Calculated properties

## MgPd2Sn (space group Fm-3m)
r2SCAN results
colour CIELAB (L*): 65
colour CIELAB (a*): 43
colour CIELAB (b*): 5
colour CIELAB (C*): 43

## hexagonal Zr2CuZn3 (space group P63/mmc)
r2SCAN results
colour CIELAB (L*): 78
colour CIELAB (a*): 0.00
colour CIELAB (b*): 5
colour CIELAB (C*): 5

## monoclinic Ca3PdZn (space group P21/m)
r2SCAN results
colour CIELAB (L*): 84
colour CIELAB (a*): 0.00
colour CIELAB (b*): 11
colour CIELAB (C*): 11

## CuSnP (space group P-6m2)
r2SCAN results
colour CIELAB (L*): 85
colour CIELAB (a*): 1
colour CIELAB (b*): 2
colour CIELAB (C*): 2

## orthorhombic NbRuPt (space group Cmcm)
r2SCAN results
colour CIELAB (L*): 82
colour CIELAB (a*): 0.00
colour CIELAB (b*): 2
colour CIELAB (C*): 2

## orthorhombic Sc2TiNiCu2Al3 (space group Amm2)
r2SCAN results
colour CIELAB (L*): 79
colour CIELAB (a*): 0.00
colour CIELAB (b*): 6
colour CIELAB (C*): 6

## orthorhombic ordered Ta0.5Nb0.5Pt (space group Cmmm)
r2SCAN results
colour CIELAB (L*): 83
colour CIELAB (a*): 0.00
colour CIELAB (b*): 5
colour CIELAB (C*): 5

## monoclinic CaAu3Ge2 (space group C2/m)
r2SCAN results
colour CIELAB (L*): 82
colour CIELAB (a*): 0.00
colour CIELAB (b*): 3
colour CIELAB (C*): 3

## tetragonal LaWN3 (space group P4mm)
r2SCAN results
colour CIELAB (L*): 62
colour CIELAB (a*): 0.00
colour CIELAB (b*): -5
colour CIELAB (C*): 5

## Ti3Rh2Pd2 (space group C2/m)
r2SCAN results
colour CIELAB (L*): 78
colour CIELAB (a*): -1
colour CIELAB (b*): -2
colour CIELAB (C*): 2

## CaYPdZn (space group Amm2)
r2SCAN results
colour CIELAB (L*): 83
colour CIELAB (a*): 3
colour CIELAB (b*): 5
colour CIELAB (C*): 6

## orthorhombic LaCu3Si (space group Cmcm)
r2SCAN results
colour CIELAB (L*): 78
colour CIELAB (a*): 7
colour CIELAB (b*): 12
colour CIELAB (C*): 14

## ZnHf3N2 (space group P63/mmc)
r2SCAN results
colour CIELAB (L*): 78
colour CIELAB (a*): 1
colour CIELAB (b*): -1
colour CIELAB (C*): 1

## hexagonal Sc3Sb2Te (space group P63/mmc)
r²SCAN+rVV10 results
colour CIELAB (L*): 69
colour CIELAB (a*): -3
colour CIELAB (b*): -3
colour CIELAB (C*): 4

## hexagonal LaAg2Sn (space group P63/mmc)
r2SCAN results
colour CIELAB (L*): 76
colour CIELAB (a*): 0.00
colour CIELAB (b*): 0.00
colour CIELAB (C*): 0.00

## tetragonal ScNi4As2 (space group P42/mnm)
r2SCAN results
colour CIELAB (L*): 74
colour CIELAB (a*): 3
colour CIELAB (b*): 1
colour CIELAB (C*): 3

## Y4IrAg3 (space group R-3m)
r2SCAN results
colour CIELAB (L*): 70
colour CIELAB (a*): 7
colour CIELAB (b*): 7
colour CIELAB (C*): 9

## orthorhombic BaAg2AuZn (space group Imm2)
r2SCAN results
colour CIELAB (L*): 83
colour CIELAB (a*): 4
colour CIELAB (b*): -1
colour CIELAB (C*): 4

## Sc5Zn2Sn (space group I4/mcm)
r2SCAN results
colour CIELAB (L*): 71
colour CIELAB (a*): 1
colour CIELAB (b*): -2
colour CIELAB (C*): 2

## tetragonal Nb2B (space group I4/mcm)
r2SCAN results
colour CIELAB (L*): 80
colour CIELAB (a*): -1
colour CIELAB (b*): 3
colour CIELAB (C*): 3

## tetragonal ScRh2Pt (space group P4/mmm)
r2SCAN results
colour CIELAB (L*): 81
colour CIELAB (a*): 12
colour CIELAB (b*): 4
colour CIELAB (C*): 13

## orthorhombic Ba2Pt3Zn (space group Pmm2)
r2SCAN results
colour CIELAB (L*): 72
colour CIELAB (a*): 0.00
colour CIELAB (b*): -2
colour CIELAB (C*): 2

## GdI (space group R-3m)
r²SCAN+rVV10 results
colour CIELAB (L*): 61
colour CIELAB (a*): -3
colour CIELAB (b*): 2
colour CIELAB (C*): 4

## tetragonal MgPd6Cu (space group P4/mmm)
r2SCAN results
colour CIELAB (L*): 84
colour CIELAB (a*): 1
colour CIELAB (b*): 2
colour CIELAB (C*): 2

## Ca3Cu2Ga4 (space group C2/m)
r2SCAN results
colour CIELAB (L*): 85
colour CIELAB (a*): -3
colour CIELAB (b*): 10
colour CIELAB (C*): 10

## hexagonal LaPdGe (space group P-6m2)
r2SCAN results
colour CIELAB (L*): 68
colour CIELAB (a*): 6
colour CIELAB (b*): 1
colour CIELAB (C*): 6

## tetragonal Sr2Au7Ge (space group P-4m2)
r2SCAN results
colour CIELAB (L*): 79
colour CIELAB (a*): 3
colour CIELAB (b*): 11
colour CIELAB (C*): 11

## monoclinic Li6Sb2S7 (space group C2/m)
r2SCAN results
colour CIELAB (L*): 55
colour CIELAB (a*): 1
colour CIELAB (b*): -5
colour CIELAB (C*): 5

## orthorhombic Ir2Ga (space group Cmc21)
r2SCAN results
colour CIELAB (L*): 82
colour CIELAB (a*): 1
colour CIELAB (b*): 3
colour CIELAB (C*): 3

## monoclinic Y6GeAs2Te3 (space group C2/m)
r²SCAN+rVV10 results
colour CIELAB (L*): 63
colour CIELAB (a*): 3
colour CIELAB (b*): -2
colour CIELAB (C*): 3

## orthorhombic Sc8Rh2Al (space group Imm2)
r2SCAN results
colour CIELAB (L*): 76
colour CIELAB (a*): 0.00
colour CIELAB (b*): 7
colour CIELAB (C*): 7

## Ba2Ag4AuZn3 (space group P-4m2)
r2SCAN results
colour CIELAB (L*): 88
colour CIELAB (a*): -4
colour CIELAB (b*): 2
colour CIELAB (C*): 4